Relaxed structures from a DFT study of Zn(C2H5)2 adsorbed on Rh(111) precovered with 1.3 hfac per nm²

They can include metastable forms and reference structures, such as a clean host or a free molecule. Learned potentials proposed many of the starting structures, and made any amorphous part.

A slab (C14F12H12O4Rh100Zn), relaxed in rev-vdW-DF2 with the first 50 atoms held:
143
Lattice="13.4753 0 0 -6.7377 11.67 0 0 0 27.5" pbc="T T F"
Rh 0 1.556 6
Rh 2.695 1.556 6
Rh 5.39 1.556 6
Rh 8.085 1.556 6
Rh 10.78 1.556 6
Rh -1.347 3.89 6
Rh 1.348 3.89 6
Rh 4.043 3.89 6
Rh 6.738 3.89 6
Rh 9.433 3.89 6
Rh -2.695 6.224 6
Rh 0 6.224 6
Rh 2.695 6.224 6
Rh 5.39 6.224 6
Rh 8.085 6.224 6
Rh -4.043 8.558 6
Rh -1.347 8.558 6
Rh 1.348 8.558 6
Rh 4.043 8.558 6
Rh 6.738 8.558 6
Rh -5.39 10.892 6
Rh -2.695 10.892 6
Rh 0 10.892 6
Rh 2.695 10.892 6
Rh 5.39 10.892 6
Rh 1.348 0.778 8.2
Rh 4.043 0.778 8.2
Rh 6.738 0.778 8.2
Rh 9.433 0.778 8.2
Rh 12.128 0.778 8.2
Rh 0 3.112 8.2
Rh 2.695 3.112 8.2
Rh 5.39 3.112 8.2
Rh 8.085 3.112 8.2
Rh 10.78 3.112 8.2
Rh -1.347 5.446 8.2
Rh 1.348 5.446 8.2
Rh 4.043 5.446 8.2
Rh 6.738 5.446 8.2
Rh 9.433 5.446 8.2
Rh -2.695 7.78 8.2
Rh 0 7.78 8.2
Rh 2.695 7.78 8.2
Rh 5.39 7.78 8.2
Rh 8.085 7.78 8.2
Rh -4.043 10.114 8.2
Rh -1.347 10.114 8.2
Rh 1.348 10.114 8.2
Rh 4.043 10.114 8.2
Rh 6.738 10.114 8.2
Rh 5.378 0 10.345
Rh 8.09 0 10.349
Rh 6.732 2.333 10.349
Rh 0.002 4.676 10.347
Rh 8.084 4.669 10.345
Rh 2.69 0.004 10.358
Rh 12.124 2.333 10.355
Rh 1.346 2.35 10.387
Rh 4.037 2.362 10.392
Rh 9.433 2.359 10.405
Rh -2.691 4.675 10.351
Rh 2.703 4.675 10.364
Rh 5.382 4.669 10.371
Rh -4.035 7.005 10.362
Rh -1.321 7.008 10.414
Rh 1.355 7.003 10.356
Rh 4.066 6.994 10.375
Rh 6.744 6.992 10.413
Rh -5.365 9.318 10.391
Rh -2.696 9.325 10.375
Rh -0.014 9.324 10.387
Rh 2.699 9.331 10.352
Rh 5.401 9.334 10.373
Rh 4.055 11.668 10.361
Rh 6.733 11.656 10.366
Rh -0.009 1.528 12.522
Rh 2.68 1.548 12.525
Rh 5.381 1.537 12.519
Rh 8.067 1.536 12.527
Rh 10.761 1.553 12.532
Rh 1.282 3.842 12.542
Rh 6.715 3.837 12.499
Rh -1.377 3.852 12.503
Rh 8.029 6.186 12.537
Rh 1.357 8.58 12.533
Rh 4.032 8.577 12.53
Rh 6.738 8.575 12.524
Rh -5.399 10.892 12.526
Rh -2.705 10.917 12.517
Rh -0.02 10.917 12.521
Rh 2.702 10.897 12.521
Rh 9.402 3.897 12.598
Rh -2.672 6.191 12.552
Rh 0.016 6.188 12.59
Rh 5.372 6.238 12.591
Rh 2.693 6.274 12.564
Rh -1.333 8.551 12.591
Rh 4.019 3.89 12.745
Rh 5.381 10.904 12.679
Rh -4.039 8.543 12.77
O 0.963 5.076 14.249
O 8.931 5.271 14.239
C 2.244 5.586 14.472
C -3.458 6.119 14.472
O 5.296 5.784 14.574
O -1.741 8.649 14.583
Zn 1.304 10.232 14.631
C 3.228 4.471 14.663
C -3.922 7.531 14.68
C 4.649 4.646 14.757
C -3.05 8.669 14.773
C 5.316 10.984 14.772
H 10.97 1.215 14.956
H -0.73 1.359 15.133
H 4.486 10.315 15.051
H 6.265 10.524 15.091
H 2.812 3.585 15.159
H 8.578 7.616 15.177
C 11.88 0.705 15.342
F 6.714 3.557 15.301
F -2.231 4.24 15.34
F -2.912 10.994 15.355
F 1.104 7.407 15.536
C -2.603 5.525 15.605
C 2.192 6.604 15.625
F 4.876 2.426 15.684
C 5.413 3.672 15.667
F 3.283 7.4 15.689
C -3.477 9.81 15.708
F -4.82 9.994 15.756
F -1.491 6.23 15.855
H 11.76 0.665 16.443
H 8.543 1.076 16.392
H 6.811 0.713 16.527
C 1.345 10.607 16.569
F 10.143 5.487 16.753
F 2.103 5.952 16.815
C 7.81 0.406 16.869
F 5.397 4.137 16.938
H 2.336 10.276 16.917
F -3.062 9.536 16.968
H 0.585 9.937 16.997
H 7.855 0.598 17.955

A slab (C14F12H12O4Rh100Zn), relaxed in rev-vdW-DF2 with the first 50 atoms held:
143
Lattice="13.4753 0 0 -6.7377 11.67 0 0 0 27.5" pbc="T T F"
Rh 0 1.556 6
Rh 2.695 1.556 6
Rh 5.39 1.556 6
Rh 8.085 1.556 6
Rh 10.78 1.556 6
Rh -1.347 3.89 6
Rh 1.348 3.89 6
Rh 4.043 3.89 6
Rh 6.738 3.89 6
Rh 9.433 3.89 6
Rh -2.695 6.224 6
Rh 0 6.224 6
Rh 2.695 6.224 6
Rh 5.39 6.224 6
Rh 8.085 6.224 6
Rh -4.043 8.558 6
Rh -1.347 8.558 6
Rh 1.348 8.558 6
Rh 4.043 8.558 6
Rh 6.738 8.558 6
Rh -5.39 10.892 6
Rh -2.695 10.892 6
Rh 0 10.892 6
Rh 2.695 10.892 6
Rh 5.39 10.892 6
Rh 1.348 0.778 8.2
Rh 4.043 0.778 8.2
Rh 6.738 0.778 8.2
Rh 9.433 0.778 8.2
Rh 12.128 0.778 8.2
Rh 0 3.112 8.2
Rh 2.695 3.112 8.2
Rh 5.39 3.112 8.2
Rh 8.085 3.112 8.2
Rh 10.78 3.112 8.2
Rh -1.347 5.446 8.2
Rh 1.348 5.446 8.2
Rh 4.043 5.446 8.2
Rh 6.738 5.446 8.2
Rh 9.433 5.446 8.2
Rh -2.695 7.78 8.2
Rh 0 7.78 8.2
Rh 2.695 7.78 8.2
Rh 5.39 7.78 8.2
Rh 8.085 7.78 8.2
Rh -4.043 10.114 8.2
Rh -1.347 10.114 8.2
Rh 1.348 10.114 8.2
Rh 4.043 10.114 8.2
Rh 6.738 10.114 8.2
Rh 0.003 0.003 10.35
Rh 6.733 2.328 10.349
Rh 5.381 4.663 10.345
Rh 2.7 0.005 10.37
Rh 10.775 0.004 10.359
Rh -1.336 2.34 10.358
Rh 1.374 2.33 10.418
Rh 4.04 2.328 10.363
Rh 9.432 2.338 10.352
Rh 2.688 4.643 10.397
Rh -2.694 4.67 10.353
Rh 0.012 4.668 10.374
Rh 8.054 4.656 10.394
Rh -4.034 7.003 10.354
Rh -1.322 6.986 10.394
Rh 1.347 6.991 10.363
Rh 4.032 6.995 10.355
Rh 6.732 7.003 10.351
Rh -5.388 9.34 10.352
Rh -2.684 9.345 10.388
Rh 0.019 9.318 10.392
Rh 2.693 9.34 10.361
Rh 5.36 9.323 10.39
Rh -1.362 11.659 10.369
Rh 1.345 11.668 10.362
Rh -0.01 1.545 12.522
Rh 8.098 1.587 12.5
Rh 10.796 1.58 12.537
Rh -1.384 3.889 12.513
Rh 9.418 3.906 12.52
Rh 4.058 3.963 12.53
Rh -2.709 6.23 12.529
Rh 8.096 6.246 12.526
Rh 5.42 6.276 12.506
Rh -4.052 8.544 12.523
Rh -1.343 8.553 12.532
Rh 6.74 8.565 12.52
Rh -5.414 10.876 12.514
Rh -0.005 10.91 12.513
Rh 5.411 10.905 12.511
Rh 5.434 1.547 12.557
Rh 1.353 3.887 12.565
Rh 6.716 3.912 12.6
Rh 2.716 6.234 12.557
Rh 1.346 8.634 12.557
Rh 4.025 8.581 12.583
Rh -2.686 10.88 12.587
Rh 2.72 10.966 12.578
Rh 2.713 1.54 12.746
Rh 0.002 6.224 12.767
O 5.267 3.643 14.248
O 2.521 8.284 14.306
H 2.024 11.231 14.355
C 5.07 2.279 14.467
C 2.355 6.904 14.49
O 1.057 4.138 14.562
O -2.95 11.196 14.579
H 10.814 1.279 14.721
C 3.614 1.968 14.66
C 0.906 6.576 14.691
C 3.086 0.636 14.755
C 0.369 5.249 14.761
H 3.656 10.349 14.807
H 3.027 2.767 15.131
C 2.91 11.115 15.073
H 0.326 7.359 15.191
F 4.611 6.721 15.313
F -5.556 10.965 15.328
F -1.531 3.908 15.352
C 10.232 0.757 15.535
F 7.228 2.407 15.502
F 6.211 0.482 15.627
C 6.007 1.823 15.598
C 3.312 6.454 15.607
H -1.157 8.852 15.608
C 1.875 0.414 15.674
F 1.006 1.446 15.687
C -0.841 5.031 15.683
F -1.712 6.065 15.687
H 9.471 1.471 15.872
F 3.213 5.149 15.904
Zn 1.666 10.017 16.201
H 10.965 0.602 16.343
C -1.108 9.162 16.668
H -1.521 10.178 16.705
F 5.496 2.17 16.808
F 3.036 7.146 16.756
F 2.31 0.229 16.945
F -0.404 4.864 16.956
H -1.796 8.502 17.222
C 0.308 9.093 17.255
H 0.652 8.053 17.371
H 0.327 9.538 18.263

A slab (C14F12H12O4Rh100Zn), relaxed in rev-vdW-DF2 with the first 50 atoms held:
143
Lattice="13.4753 0 0 -6.7377 11.67 0 0 0 27.5" pbc="T T F"
Rh 0 1.556 6
Rh 2.695 1.556 6
Rh 5.39 1.556 6
Rh 8.085 1.556 6
Rh 10.78 1.556 6
Rh -1.347 3.89 6
Rh 1.348 3.89 6
Rh 4.043 3.89 6
Rh 6.738 3.89 6
Rh 9.433 3.89 6
Rh -2.695 6.224 6
Rh 0 6.224 6
Rh 2.695 6.224 6
Rh 5.39 6.224 6
Rh 8.085 6.224 6
Rh -4.043 8.558 6
Rh -1.347 8.558 6
Rh 1.348 8.558 6
Rh 4.043 8.558 6
Rh 6.738 8.558 6
Rh -5.39 10.892 6
Rh -2.695 10.892 6
Rh 0 10.892 6
Rh 2.695 10.892 6
Rh 5.39 10.892 6
Rh 1.348 0.778 8.2
Rh 4.043 0.778 8.2
Rh 6.738 0.778 8.2
Rh 9.433 0.778 8.2
Rh 12.128 0.778 8.2
Rh 0 3.112 8.2
Rh 2.695 3.112 8.2
Rh 5.39 3.112 8.2
Rh 8.085 3.112 8.2
Rh 10.78 3.112 8.2
Rh -1.347 5.446 8.2
Rh 1.348 5.446 8.2
Rh 4.043 5.446 8.2
Rh 6.738 5.446 8.2
Rh 9.433 5.446 8.2
Rh -2.695 7.78 8.2
Rh 0 7.78 8.2
Rh 2.695 7.78 8.2
Rh 5.39 7.78 8.2
Rh 8.085 7.78 8.2
Rh -4.043 10.114 8.2
Rh -1.347 10.114 8.2
Rh 1.348 10.114 8.2
Rh 4.043 10.114 8.2
Rh 6.738 10.114 8.2
Rh 5.38 0.006 10.345
Rh 0.002 4.675 10.348
Rh 8.088 4.664 10.346
Rh 4.05 7 10.347
Rh -6.734 11.669 10.345
Rh 2.69 0.036 10.396
Rh 8.087 0 10.356
Rh 10.777 0.014 10.359
Rh 1.342 2.345 10.415
Rh 6.739 2.332 10.354
Rh 12.112 2.337 10.363
Rh 4.04 2.35 10.38
Rh 9.433 2.361 10.405
Rh -2.696 4.677 10.352
Rh 2.7 4.666 10.356
Rh 5.381 4.661 10.373
Rh -4.034 7.009 10.358
Rh -1.326 7.013 10.412
Rh 1.356 7 10.368
Rh 6.758 6.993 10.39
Rh -5.36 9.334 10.387
Rh -2.699 9.336 10.37
Rh -0.015 9.32 10.38
Rh 2.691 9.331 10.352
Rh 5.4 9.348 10.387
Rh 5.412 1.539 12.512
Rh 8.092 1.542 12.549
Rh -0.004 1.554 12.541
Rh -1.383 3.888 12.504
Rh 1.269 3.881 12.518
Rh 6.716 3.855 12.511
Rh 5.391 6.241 12.51
Rh 4.032 8.549 12.527
Rh 1.353 8.571 12.521
Rh 6.732 8.554 12.524
Rh -5.387 10.882 12.516
Rh -2.704 10.921 12.512
Rh -0.024 10.89 12.508
Rh 2.68 10.862 12.536
Rh 10.79 1.523 12.629
Rh 2.679 1.589 12.622
Rh 9.417 3.886 12.594
Rh -2.681 6.206 12.55
Rh 0 6.196 12.578
Rh 8.025 6.172 12.551
Rh 2.704 6.259 12.592
Rh -1.348 8.564 12.597
Rh 5.373 10.85 12.559
Rh 4.069 3.919 12.694
Rh -4.064 8.54 12.742
C 11.99 0.817 14.259
O 1.002 5.004 14.296
O 8.961 5.266 14.26
H -0.452 1.31 14.404
H 5.5 11.362 14.389
C 2.228 5.571 14.519
C -3.45 6.149 14.471
O 2.614 2.368 14.556
C 3.431 4.721 14.648
O -1.832 8.781 14.574
Zn 1.219 11.498 14.64
C 3.573 3.277 14.697
C -3.956 7.544 14.66
C -3.14 8.723 14.754
H 4.263 5.258 15.114
H 8.535 7.6 15.141
F 5.193 1.571 15.234
F -2.058 4.376 15.319
F 1.162 7.562 15.36
F -3.14 11.039 15.367
C 11.202 1.163 15.53
H 10.839 2.198 15.523
H 10.34 0.491 15.63
C 4.719 2.793 15.607
F 5.782 3.635 15.643
C -2.554 5.617 15.6
C 2.145 6.664 15.6
F 3.31 7.353 15.722
C -3.665 9.833 15.678
F -5.018 9.955 15.654
F -1.511 6.415 15.868
H 11.843 1.031 16.418
H -0.276 9.641 16.633
C 1.233 11.229 16.604
F 10.196 5.489 16.744
F 1.884 6.104 16.808
H 2.108 10.585 16.787
F 4.264 2.662 16.874
H 8.168 0.548 17.047
F -3.313 9.557 16.957
H -0.923 11.26 16.961
C -0.057 10.603 17.118
H 0.016 10.414 18.204

A slab (C14F12H12O4Rh100Zn), relaxed in rev-vdW-DF2 with the first 50 atoms held:
143
Lattice="13.4753 0 0 -6.7377 11.67 0 0 0 27.5" pbc="T T F"
Rh 0 1.556 6
Rh 2.695 1.556 6
Rh 5.39 1.556 6
Rh 8.085 1.556 6
Rh 10.78 1.556 6
Rh -1.347 3.89 6
Rh 1.348 3.89 6
Rh 4.043 3.89 6
Rh 6.738 3.89 6
Rh 9.433 3.89 6
Rh -2.695 6.224 6
Rh 0 6.224 6
Rh 2.695 6.224 6
Rh 5.39 6.224 6
Rh 8.085 6.224 6
Rh -4.043 8.558 6
Rh -1.347 8.558 6
Rh 1.348 8.558 6
Rh 4.043 8.558 6
Rh 6.738 8.558 6
Rh -5.39 10.892 6
Rh -2.695 10.892 6
Rh 0 10.892 6
Rh 2.695 10.892 6
Rh 5.39 10.892 6
Rh 1.348 0.778 8.2
Rh 4.043 0.778 8.2
Rh 6.738 0.778 8.2
Rh 9.433 0.778 8.2
Rh 12.128 0.778 8.2
Rh 0 3.112 8.2
Rh 2.695 3.112 8.2
Rh 5.39 3.112 8.2
Rh 8.085 3.112 8.2
Rh 10.78 3.112 8.2
Rh -1.347 5.446 8.2
Rh 1.348 5.446 8.2
Rh 4.043 5.446 8.2
Rh 6.738 5.446 8.2
Rh 9.433 5.446 8.2
Rh -2.695 7.78 8.2
Rh 0 7.78 8.2
Rh 2.695 7.78 8.2
Rh 5.39 7.78 8.2
Rh 8.085 7.78 8.2
Rh -4.043 10.114 8.2
Rh -1.347 10.114 8.2
Rh 1.348 10.114 8.2
Rh 4.043 10.114 8.2
Rh 6.738 10.114 8.2
Rh 12.126 2.326 10.348
Rh -2.69 4.664 10.335
Rh -1.338 7.006 10.349
Rh 9.426 7.006 10.34
Rh 0.004 9.344 10.349
Rh 2.694 0 10.353
Rh 5.396 0.011 10.357
Rh 8.086 0.016 10.373
Rh 1.346 2.337 10.355
Rh 4.058 2.343 10.359
Rh 9.433 2.332 10.36
Rh 6.766 2.353 10.439
Rh -0.023 4.658 10.405
Rh 2.697 4.669 10.357
Rh 5.398 4.678 10.383
Rh 8.09 4.672 10.423
Rh 1.339 6.996 10.381
Rh 4.052 6.994 10.376
Rh 6.731 6.998 10.36
Rh -2.721 9.327 10.393
Rh 2.696 9.349 10.387
Rh 5.385 9.332 10.351
Rh 8.072 9.332 10.365
Rh 4.022 11.66 10.375
Rh 6.73 11.665 10.354
Rh 0.033 1.547 12.515
Rh 2.706 1.556 12.526
Rh 5.378 1.559 12.534
Rh 1.353 3.88 12.522
Rh 4.014 3.873 12.525
Rh 9.469 3.951 12.531
Rh 2.693 6.223 12.527
Rh 8.161 6.235 12.514
Rh -2.658 6.262 12.479
Rh -1.333 8.587 12.511
Rh 1.342 8.558 12.524
Rh 4.032 8.562 12.509
Rh -5.383 10.916 12.519
Rh -2.703 10.901 12.525
Rh -0.026 10.889 12.517
Rh 5.408 10.889 12.517
Rh 10.832 1.536 12.557
Rh -1.355 3.879 12.569
Rh 6.757 3.926 12.604
Rh 0.018 6.237 12.609
Rh -4.035 8.553 12.586
Rh 6.728 8.595 12.596
Rh 2.699 10.888 12.593
Rh 5.354 6.244 12.717
Rh 8.109 1.561 12.754
H -0.951 6.552 14.248
O 10.727 3.63 14.268
O 8.422 7.358 14.299
C 10.502 2.256 14.472
O 6.888 4.691 14.54
C 7.182 7.898 14.524
O 2.383 11.195 14.578
C 9.041 1.978 14.668
C 5.901 5.569 14.709
C 6 7.016 14.665
C 8.467 0.663 14.759
H 0.036 5.076 14.936
H 8.474 2.792 15.14
C -0.39 6.075 15.126
H 5.162 7.528 15.148
F 4.374 3.788 15.269
F -0.748 2.145 15.371
H 1.464 7.224 15.365
F -5.243 9.879 15.398
F -0.224 11.074 15.353
C 11.435 1.769 15.589
C 4.801 5.025 15.638
C 7.232 8.991 15.604
C 7.252 0.498 15.685
F 6.427 1.568 15.684
F 3.705 5.823 15.71
F 6.07 9.679 15.685
F 11.418 0.442 15.767
Zn -2.198 5.664 15.942
C 0.502 7.049 15.878
H 0.015 8.028 16.001
H 8.883 5.064 16.226
F 11.072 2.344 16.776
F 7.449 8.433 16.827
F 5.297 4.91 16.892
C 9.574 5.604 16.895
H 0.741 6.66 16.88
H 9.233 6.651 16.918
F 7.68 0.313 16.957
H 9.914 3.955 18.305
C 9.594 5.006 18.301
H 8.586 5.04 18.749
H 10.264 5.558 18.977

A slab (C14F12H12O4Rh100Zn), relaxed in rev-vdW-DF2 with the first 50 atoms held:
143
Lattice="13.4753 0 0 -6.7377 11.67 0 0 0 27.5" pbc="T T F"
Rh 0 1.556 6
Rh 2.695 1.556 6
Rh 5.39 1.556 6
Rh 8.085 1.556 6
Rh 10.78 1.556 6
Rh -1.347 3.89 6
Rh 1.348 3.89 6
Rh 4.043 3.89 6
Rh 6.738 3.89 6
Rh 9.433 3.89 6
Rh -2.695 6.224 6
Rh 0 6.224 6
Rh 2.695 6.224 6
Rh 5.39 6.224 6
Rh 8.085 6.224 6
Rh -4.043 8.558 6
Rh -1.347 8.558 6
Rh 1.348 8.558 6
Rh 4.043 8.558 6
Rh 6.738 8.558 6
Rh -5.39 10.892 6
Rh -2.695 10.892 6
Rh 0 10.892 6
Rh 2.695 10.892 6
Rh 5.39 10.892 6
Rh 1.348 0.778 8.2
Rh 4.043 0.778 8.2
Rh 6.738 0.778 8.2
Rh 9.433 0.778 8.2
Rh 12.128 0.778 8.2
Rh 0 3.112 8.2
Rh 2.695 3.112 8.2
Rh 5.39 3.112 8.2
Rh 8.085 3.112 8.2
Rh 10.78 3.112 8.2
Rh -1.347 5.446 8.2
Rh 1.348 5.446 8.2
Rh 4.043 5.446 8.2
Rh 6.738 5.446 8.2
Rh 9.433 5.446 8.2
Rh -2.695 7.78 8.2
Rh 0 7.78 8.2
Rh 2.695 7.78 8.2
Rh 5.39 7.78 8.2
Rh 8.085 7.78 8.2
Rh -4.043 10.114 8.2
Rh -1.347 10.114 8.2
Rh 1.348 10.114 8.2
Rh 4.043 10.114 8.2
Rh 6.738 10.114 8.2
Rh 1.347 2.33 10.345
Rh 2.696 4.673 10.347
Rh -2.703 9.33 10.348
Rh 5.385 0.001 10.352
Rh 8.093 0.001 10.354
Rh -1.334 2.318 10.39
Rh 4.013 2.322 10.395
Rh 6.737 2.338 10.354
Rh 9.441 2.343 10.386
Rh -0.008 4.669 10.352
Rh 5.395 4.673 10.352
Rh 8.087 4.674 10.372
Rh 10.761 4.656 10.369
Rh -1.353 6.996 10.352
Rh 1.344 7.008 10.354
Rh 4.056 7.01 10.357
Rh 6.763 7 10.424
Rh 9.43 6.995 10.364
Rh -0.032 9.323 10.395
Rh 2.695 9.338 10.355
Rh 5.403 9.337 10.377
Rh 8.078 9.31 10.4
Rh -4.049 11.662 10.354
Rh 4.067 11.654 10.393
Rh 6.738 11.659 10.362
Rh 8.073 1.541 12.523
Rh 5.385 1.565 12.522
Rh 10.785 1.553 12.524
Rh -1.34 3.911 12.519
Rh 1.358 3.95 12.51
Rh 4.037 3.911 12.521
Rh 6.706 3.876 12.517
Rh 0.026 6.234 12.516
Rh 2.702 6.239 12.52
Rh 5.37 6.215 12.528
Rh -4.024 8.628 12.537
Rh 1.333 8.567 12.522
Rh 4.005 8.553 12.517
Rh -2.662 10.941 12.508
Rh 0.011 10.913 12.526
Rh 2.682 10.899 12.527
Rh 0.002 1.645 12.55
Rh 2.672 1.587 12.597
Rh 9.437 3.878 12.585
Rh -2.651 6.208 12.55
Rh -1.365 8.573 12.603
Rh 6.74 8.562 12.576
Rh -5.361 10.901 12.55
Rh 8.103 6.211 12.746
Rh 5.4 10.907 12.761
O 1.241 1.311 14.249
O -2.796 8.286 14.249
C -3.002 6.923 14.467
C -5.691 11.613 14.471
O 9.141 4.176 14.572
O 6.446 8.864 14.569
C 9.016 6.623 14.663
C 5.77 9.989 14.75
C 6.328 11.31 14.675
C 8.468 5.299 14.759
H 8.439 7.429 15.135
H 12.502 0.443 15.164
F 6.537 3.998 15.322
F 3.832 8.694 15.314
F -3.446 11.437 15.32
F -0.794 6.901 15.406
C -2.058 6.441 15.585
C -4.746 11.167 15.597
F -1.992 5.099 15.684
C 7.25 5.102 15.676
F 6.405 6.154 15.682
C 4.543 9.797 15.655
F 3.699 10.854 15.653
F -4.844 9.858 15.887
F 1.692 0.185 16.742
H -0.448 2.067 16.794
F -2.487 6.916 16.784
H 11.384 1.389 16.939
F 7.675 4.909 16.946
F 4.956 9.616 16.938
C 12.131 2.03 17.433
H 11.709 3.049 17.446
H 7.521 9.273 18.24
C 12.455 1.542 18.849
Zn 6.495 11.42 19.008
C 7.267 9.636 19.249
H -0.304 2.224 19.337
H 5.412 8.48 19.44
H 11.547 1.543 19.475
H -5.255 9.768 19.787
C 6.36 8.639 19.974
H 6.844 7.651 20.066
H 6.111 8.969 20.994

A slab (C14F12H12O4Rh100Zn), relaxed in rev-vdW-DF2 with the first 50 atoms held:
143
Lattice="13.4753 0 0 -6.7377 11.67 0 0 0 30" pbc="T T F"
Rh 0 1.556 6
Rh 2.695 1.556 6
Rh 5.39 1.556 6
Rh 8.085 1.556 6
Rh 10.78 1.556 6
Rh -1.347 3.89 6
Rh 1.348 3.89 6
Rh 4.043 3.89 6
Rh 6.738 3.89 6
Rh 9.433 3.89 6
Rh -2.695 6.224 6
Rh 0 6.224 6
Rh 2.695 6.224 6
Rh 5.39 6.224 6
Rh 8.085 6.224 6
Rh -4.043 8.558 6
Rh -1.347 8.558 6
Rh 1.348 8.558 6
Rh 4.043 8.558 6
Rh 6.738 8.558 6
Rh -5.39 10.892 6
Rh -2.695 10.892 6
Rh 0 10.892 6
Rh 2.695 10.892 6
Rh 5.39 10.892 6
Rh 1.348 0.778 8.2
Rh 4.043 0.778 8.2
Rh 6.738 0.778 8.2
Rh 9.433 0.778 8.2
Rh 12.128 0.778 8.2
Rh 0 3.112 8.2
Rh 2.695 3.112 8.2
Rh 5.39 3.112 8.2
Rh 8.085 3.112 8.2
Rh 10.78 3.112 8.2
Rh -1.347 5.446 8.2
Rh 1.348 5.446 8.2
Rh 4.043 5.446 8.2
Rh 6.738 5.446 8.2
Rh 9.433 5.446 8.2
Rh -2.695 7.78 8.2
Rh 0 7.78 8.2
Rh 2.695 7.78 8.2
Rh 5.39 7.78 8.2
Rh 8.085 7.78 8.2
Rh -4.043 10.114 8.2
Rh -1.347 10.114 8.2
Rh 1.348 10.114 8.2
Rh 4.043 10.114 8.2
Rh 6.738 10.114 8.2
Rh 1.347 2.331 10.346
Rh 2.696 4.673 10.348
Rh -2.703 9.331 10.348
Rh 5.386 0.001 10.353
Rh 8.093 0 10.354
Rh -1.333 2.317 10.389
Rh 4.013 2.322 10.395
Rh 6.736 2.337 10.353
Rh 9.441 2.343 10.386
Rh -0.008 4.669 10.352
Rh 5.395 4.673 10.352
Rh 8.087 4.675 10.371
Rh 10.761 4.656 10.369
Rh -1.354 6.996 10.352
Rh 1.343 7.008 10.354
Rh 4.056 7.01 10.358
Rh 6.763 7.001 10.423
Rh 9.431 6.995 10.363
Rh -0.032 9.323 10.396
Rh 2.695 9.338 10.356
Rh 5.402 9.338 10.377
Rh 8.079 9.31 10.399
Rh -4.049 11.663 10.355
Rh 4.067 11.654 10.394
Rh 6.739 11.658 10.362
Rh 8.073 1.541 12.521
Rh 0.003 1.644 12.55
Rh 5.385 1.565 12.522
Rh 10.785 1.553 12.525
Rh -1.34 3.91 12.516
Rh 4.037 3.911 12.521
Rh 6.706 3.875 12.514
Rh 1.357 3.95 12.51
Rh 0.025 6.234 12.516
Rh 2.702 6.239 12.521
Rh 5.369 6.215 12.527
Rh -4.023 8.628 12.535
Rh 1.333 8.566 12.522
Rh 4.005 8.554 12.519
Rh -2.661 10.942 12.51
Rh 0.012 10.912 12.528
Rh 2.683 10.898 12.528
Rh 2.672 1.587 12.598
Rh 9.437 3.877 12.584
Rh -2.65 6.206 12.553
Rh -1.366 8.572 12.605
Rh 6.741 8.564 12.573
Rh -5.359 10.9 12.553
Rh 8.101 6.212 12.739
Rh 5.399 10.909 12.766
O 1.245 1.31 14.247
O -2.796 8.283 14.251
C -3.008 6.921 14.469
C -5.689 11.613 14.474
O 9.131 4.178 14.569
O 6.456 8.867 14.564
C 8.456 5.301 14.749
C 9.008 6.625 14.658
C 6.331 11.311 14.678
C 5.778 9.988 14.757
H 8.43 7.433 15.127
H 12.505 0.44 15.177
F 6.526 3.996 15.311
F 3.833 8.702 15.314
F -3.451 11.45 15.341
F -0.811 6.894 15.433
C -2.077 6.439 15.595
C -4.752 11.169 15.612
F -2.02 5.1 15.713
C 7.232 5.107 15.658
F 6.382 6.155 15.652
C 4.568 9.786 15.68
F 3.738 10.854 15.718
F -4.838 9.854 15.889
F 1.668 0.171 16.751
F -2.519 6.929 16.793
F 7.648 4.926 16.936
F 5.001 9.561 16.943
H -1.456 8.506 19.028
H 9.019 4.957 19.175
H -2.917 9.38 19.498
C -2.188 8.629 19.843
H 11.161 3.873 20.024
Zn -3.136 6.925 19.989
C 9.424 5.206 20.169
C 10.312 4.073 20.694
H 9.748 3.13 20.786
H 8.558 5.368 20.832
H -0.962 10.033 20.995
C -1.501 9.081 21.135
H -0.764 8.345 21.488
H 10.725 4.297 21.689
H -2.221 9.238 21.951
